Calculated properties

r2SCAN run on Cs2Sb2Fe2O7 (space group P-3m1) finished: maximum local spin moment = 3.940 μB
PBE+U run on Cs3CoF5 (space group P4/mbm) finished: maximum local spin moment = 2.730 μB
optB86b-vdW run on CrBr3, atomically thin sheet, +0.5% biaxial strain in its plane finished: maximum local spin moment = 2.964 μB, E_strained − E_unstrained = 0.066 meV atom⁻¹, avg. in-plane σ2D (tension > 0) = 0.215 N/m
HSE06 run on Na2NiO2 (space group P-3m1) finished: maximum local spin moment = 1.463 μB